Q: What does DFT (r2SCAN) give for a Fe atom occupying an Ir lattice site in Cu3Au-type Ir$_3$V (x_Fe = 16.7%) (remark: doubtful)?
A: The lattice constant a is 3.796 Å, the mean distance from the doped site to its 12 nearest neighbours is 2.684 Å and the change in volume per atom is -1.098 %.